Calculated properties

compound, space group, case, functional, result
Pt3Ag2Cu, "P-3m1, no. 164", -, LDA, density of electronic states g(E) within roughly 0.2 eV on either side of the Fermi level 0.404 states/eV per atom
Ta2TiSi2C5, "P3m1, no. 156", (11-20)-plane biaxial strain: -4.5%, HSE06, density of electronic states g(E) within roughly 0.2 eV on either side of the Fermi level 0.145 states/eV per atom; strain energy 60.15 meV/atom; mean biaxial stress (tension positive) -16.05 GPa